r2SCAN+U gives Sr2MnAlO6 [Fm-3m] an average QTAIM atomic volume of Sr of 14.6 Å³, an average QTAIM atomic volume of Mn of 6.4 Å³, an average QTAIM atomic volume of Al of 3.1 Å³ and an average QTAIM atomic volume of O of 11.8 Å³.
HSE gives monoclinic PtSiSb [P21/c, #14] a computed smallest direct gap of 0.67 eV, a computed electronic band gap E_g with SOC included of 0.38 eV and a computed spin-orbit-corrected direct band-gap energy of 0.68 eV.
r²SCAN gives tetragonal ZnCo8 [I4/mmm, #139] a worst-axis ρ_0λ of 10.7 ×10⁻¹⁶ Ω m² and a degree of spin polarization of the current of 63 %.
r²SCAN predicts that L12 Al3Y (remark: metallic, and in good metals electrons carry most of the heat) has a κ_e (Wiedemann–Franz, 300 K) of 91 W/m-K, a ratio of bulk to shear moduli (K/G) of 1.17, a longitudinal sound velocity v_L of 6.91 km s⁻¹, a shear wave velocity of 4.37 km s⁻¹, a mean acoustic wave velocity of 4.81 km s⁻¹, a θ_D of 535 K and a glass limit of κ_lat of 1.2 W/m-K.
r²SCAN gives CaNi2Cu [R3m] a Ni 3d electron count per atom (filled states) of 9.0, a nickel 3d band centre (filled states only, Fermi level at zero) of -1.74 eV, a Cu 3d electron count per atom (filled states) of 9.8 and a copper 3d band centre (filled states only, Fermi level at zero) of -3.16 eV.
r²SCAN predicts that tetragonal Pt6Sr2BAs [I4mm, #107] has an average QTAIM atomic volume of Sr of 16.1 Å³, an average QTAIM atomic volume of Pt of 21.3 Å³, an average QTAIM atomic volume of B of 7.4 Å³ and an average QTAIM atomic volume of As of 14.8 Å³.
r²SCAN gives tetragonal BiSc2Y2P [I4mm, #107] a magnitude of C_Q(Bi) of 116 MHz, a highest NQR transition frequency for Bi of 19.4 MHz, an electric field gradient V_zz at P of -1.01 ×10²¹ V/m² and an EFG asymmetry parameter η at the P site of 0.00.
r²SCAN predicts that monoclinic Pt2Ni2Zr3As4 [Pm, #6] has an As 4s electron count per atom (filled states) of 1.6, an arsenic 4s band centre (filled states only, Fermi level at zero) of -12.29 eV, an As 4p electron count per atom (filled states) of 3.7 and an arsenic 4p band centre (filled states only, Fermi level at zero) of -4.49 eV.
r²SCAN gives monoclinic Hf2Sc3N4 [C2/m, #12] a modulus of rigidity (G) of 128 GPa, a Young's modulus of 314 GPa, a Poisson's coefficient ν of 0.22, a theoretical density of 7.89 g/cm^3, a bulk modulus of elasticity of 189 GPa and an A^U of 0.17.
r²SCAN predicts that PbS3O10 [Pbcn] has a pressure derivative of the band gap of 96.8 meV/GPa, a computed dE_g/d ln V of -2.72 eV, a computed volume deformation potential of the minimum direct band gap of -2.67 eV and a bulk modulus of elasticity of 28.1 GPa.
r2SCAN+rVV10 predicts that triclinic ReSeS [P-1, #2] has an in-plane effective electron mass m*_e,∥ of 0.57 m₀, a m*_DOS (electrons) of 1.6 m₀, an effective DOS N_c (T = 300 K) of 5.2e+19 cm^-3, an energy separation to the next conduction band of 0.54 eV, a hole effective mass m_p* of 1.2 m₀ and an in-plane hole mass of 1.1 m₀.
r²SCAN predicts that hexagonal ZnNa6O4 [P63mc, #186] has a formation energy relative to the convex hull of 0.0 meV atom⁻¹, a cohesive energy of 3.22 eV/atom and a theoretical density of 3.11 g/cm^3.